Computed values

1. Nb2GeB2 (space group P63/mmc): r2SCAN with the coupling to phonons electronic specific heat coefficient γ calculated with r2SCAN 5.42 mJ/(mol K²)